We ran HSE06 on Pb2MgS2Se (space group No. 164) and found that its ΔH_f is -0.84 eV per atom.
We ran SevenNet-0 (machine-learned potential) on HfZn3Al2Ga (space group C2/m) and found that its ΔH_f is -0.15 eV per atom.
When intermetallic CaAuAgIn (space group No. 216) is calculated with GGA-PBEsol, the ΔH_f is -0.46 eV per atom.
We ran BEEF-vdW on intermetallic TiV2(110) surface (space group No. 139) (6.4 Å thick) (remark: doubtful: it includes the strain energy of another functional's geometry) and found that its surface energy σ is 2.27 J m⁻².
When a neutral P vacancy (site 2 of 4) in HfZr3P4 (space group P3m1) (32-atom cell) is calculated with r²SCAN, the near-Fermi-level density of states (DOS, window half-width ≈ 0.4 eV) is 0.351 states/eV per atom.
When intermetallic Fe5PtPdNi3 (space group No. 38) is calculated with BLYP, the total magnetic moment per atom is 1.62 μ_B/atom.
When a Vac(Y)^0 center (next to 1 Ge and 6 Pd) in Y4Pd3Ge (yttrium palladium germanide) (space group No. 25) (supercell of 32 atoms) is calculated with GGA-PBEsol, the near-Fermi-level density of states (DOS, window half-width ≈ 0.4 eV) is 0.614 states/eV per atom.
We ran HSE06 on Ir substituting for Al in beta-Al2TiO5 (space group Cmcm) (1 in 12) and found that its calculated maximum gap around the Fermi energy is 2.944 eV and its calculated E_gap (HOMO-LUMO) is 2.944 eV.
When In4AlP5 (space group I-4m2) is calculated with GGA-PBEsol (remark: doubtful), the low-frequency dielectric constant is 13.5.
We ran SCAN+rVV10 on Ca2HfZrSb4 (calcium hafnium zirconium antimonide) (space group No. 10) and found that its near-Fermi-level density of states (DOS, window half-width ≈ 0.4 eV) is 0.230 states/eV per atom.
We ran LDA on an Al(Ge)^0 center (site 5 of 5) in Zr4AlGe7 (zirconium aluminum germanide) (space group No. 5) (supercell of 48 atoms) and found that its near-Fermi-level density of states (DOS, window half-width ≈ 0.4 eV) is 0.246 states/eV per atom.
We ran LDA on a neutral P vacancy (6-fold site) in ZrFe6P4 (space group P-6m2) (33-atom cell, from the pure elements) (remark: doubtful: it includes the strain energy of another functional's geometry) and found that its defect formation enthalpy ΔH_f is 4.76 eV.
When a Vac(Mo)^0 center (site 1 of 2) in intermetallic Mo2Ru3Co3 (space group No. 187) (pure-element reservoirs, 24-atom supercell) is calculated with rMS-RPBEl (remark: doubtful: it includes the strain energy of another functional's geometry), the defect formation enthalpy ΔH_f is 3.52 eV.
When MgHf2O5 (magnesium hafnium oxide) (space group No. 36) is calculated with HISS, the calculated maximum gap around the Fermi energy is 7.251 eV and the calculated E_gap (HOMO-LUMO) is 7.251 eV.
When YRu4As12 (yttrium ruthenium arsenide) (space group No. 204) is calculated with r²SCAN, the average volume per atom is 18.2 Å^3/atom.
We ran r²SCAN+rVV10 on Pb substituting for In in L12 Pt3In (space group Pm-3m) (12.5% Pb) and found that its near-Fermi-level density of states (DOS, window half-width ≈ 0.4 eV) is 0.633 states/eV per atom.